Computed values

When Fe2PuCl8 (C2/m) is calculated with r2SCAN+U+rVV10, the centroid of the occupied Cl 3p PDOS (E_VBM = 0) is -2.63 eV.

When CuSbF6 (P-31c) is calculated with DFT-r2SCAN, the number of electrons in occupied 2p states per F atom is 5.6 and the DOS-weighted average of E − EF over occupied F 2p states is -6.36 eV.

When KTiSn2Cl8 (P2/m) is calculated with r2SCAN+U+rVV10, the hole mass mh at 6 degrees from [101] is 4.7 m_e, the hole mass mh at 8 degrees from [10−1] is 40 m_e and the hole mass along the b-axis is 40 m_e.

When Ta4NiP (I422) is calculated with DFT-r2SCAN, the unscreened plasma energy of the conduction electrons is 3.32 eV, the smallest principal Drude plasma energy ħω_p is 2.65 eV, the first (lowest) plasmon energy is 21.45 eV, the solar absorptance of an opaque sample is 44 %, the luminous transmittance T_lum for a 10 nm thin film is 22 % and the width of the energy range where the principal components of Re ε differ in sign is 0.00 eV.

We ran r2SCAN+rVV10 shifted to the HSE06 gap on C17H15N3OS (P-1) and found that its calculated absorption onset energy minus bandgap is 0.06 eV, its direct optical absorption onset E_onset at 10 μm⁻¹ is 2.86 eV, its direct optical absorption coefficient α at λ = 589 nm is 0.00 per μm and its theoretical maximum power conversion efficiency of a 0.5 μm thick solar cell from direct absorption is 6.1 %.

When CdSb4Se7 (P-3m1) is calculated with r2SCAN+rVV10, the average Cd Bader charge is 0.85 e, the average Sb Bader charge is 0.99 e and the average Se Bader charge is -0.69 e.

When SrGeIrO6 (P-31c) is calculated with DFT-r2SCAN, the number of electrons in occupied 4s states per Ge atom is 0.6, the centroid of the occupied Ge 4s PDOS (E_VBM = 0) is -7.51 eV, the number of electrons in occupied 4p states per Ge atom is 0.9, the centroid of the occupied Ge 4p PDOS (E_VBM = 0) is -4.99 eV, the number of electrons in occupied 5d states per Ir atom is 6.0 and the centroid of the occupied Ir 5d PDOS (E_VBM = 0) is -4.78 eV.

When Ta4GaSiC2 (P-6m2) is calculated with DFT-r2SCAN, the number of electrons in occupied 3p states per Si atom is 2.9, the DOS-weighted average of E − EF over occupied Si 3p states is -3.69 eV, the number of electrons in occupied 2p states per C atom is 3.2 and the DOS-weighted average of E − EF over occupied C 2p states is -5.22 eV.

When LiV(SO4)2 (P1) is calculated with r2SCAN+U, the avg. Bader vol. (Li) is 3.2 Å³, the avg. Bader vol. (V) is 8.0 Å³, the avg. Bader vol. (S) is 3.4 Å³ and the avg. Bader vol. (O) is 15.5 Å³.

We ran DFT-r2SCAN on Ca2Fe2N3 (C2/m) and found that its single-crystal elastic constant C44 is 33.6 GPa, its single-crystal elastic constant C55 is 66.0 GPa, its single-crystal elastic constant C66 is 64.2 GPa, its single-crystal elastic constant C15 is -18.7 GPa, its single-crystal elastic constant C25 is 16.2 GPa and its single-crystal elastic constant C35 is 13.7 GPa.

We ran DFT-r2SCAN on CePt3Si (P4mm) and found that its Ce-5d N(EF) per eV per Ce atom is 0.71, its Ce-4f N(EF) per eV per Ce atom is 1.46, its Pt-5d N(EF) per eV per Pt atom is 0.28 and its Si-3p N(EF) per eV per Si atom is 0.43.

We ran DFT-r2SCAN on Mg8AgAu2 (C2/m) and found that its density of states at the Fermi energy is 0.32 per eV per atom.

We ran DFT-r2SCAN on Pd6ZnAs (P4/mmm) and found that its Pd-4d N(EF) per eV per Pd atom is 0.76, its Zn-3d N(EF) per eV per Zn atom is 0.006, its As-4s N(EF) per eV per As atom is 0.005 and its As-4p N(EF) per eV per As atom is 0.22.

We ran r2SCAN+rVV10 on C12H12Br2CdN2 (C2/c) and found that its number of electrons in occupied 2p states per N atom is 3.6, its centroid of the occupied N 2p PDOS (E_VBM = 0) is -4.08 eV, its number of electrons in occupied 1s states per H atom is 0.7, its centroid of the occupied H 1s PDOS (E_VBM = 0) is -5.15 eV, its number of electrons in occupied 4d states per Cd atom is 10 and its centroid of the occupied Cd 4d PDOS (E_VBM = 0) is -6.42 eV.

We ran DFT-r2SCAN on ScHfZr2 (R3m) and found that its number of electrons in occupied 3d states per Sc atom is 1.8, its DOS-weighted average of E − EF over occupied Sc 3d states is -1.05 eV, its number of electrons in occupied 5d states per Hf atom is 3.0, its DOS-weighted average of E − EF over occupied Hf 5d states is -1.52 eV, its number of electrons in occupied 4d states per Zr atom is 3.1 and its DOS-weighted average of E − EF over occupied Zr 4d states is -1.34 eV.

When ordered Rb0.5K0.5F3 (C2/m) is calculated with DFT-r2SCAN, the electron effective mass m* is 0.33 m_e.